Calculated properties

| compound | symmetry | theory | density of states within about 0.2 eV of the Fermi level [states/eV per atom] |
|---|---|---|---|
| ZrTe₃Se | Ama2 | optB88-vdW | 0.254 |